wurtzite AlN, Y_Al–Sc_Al, charge -1, spin 1/2, about C1 symmetry, nucleus: Al with 4 N at 1.86 to 1.93 Å, 3.04 Å from the atom with the most spin by r²SCAN on HSE06 geometries -> e²qQ/h of ²⁷Al -3.75 MHz, net spin within the atom's Voronoi cell 0.112 electrons
alpha-Al2O3 (R-3c), La on Al's site next to interstitial O, charge -1, spin 1/2, about C1 symmetry, nucleus: Al with 6 O at 1.80 to 2.05 Å, 2.41 Å from the atom with the most spin by HSE06 (remark: this charge is never the stable one) -> e²qQ/h of ²⁷Al -6.62 MHz, quadrupolar asymmetry parameter ηQ 0.81, net spin within the atom's Voronoi cell -0.006 electrons, site-projected net spin of s character (PAW sphere) -0.002 electrons, p contribution to the site's PAW-sphere spin magnetisation -0.003 electrons, d-orbital spin population in the atom's PAW sphere -0.001 electrons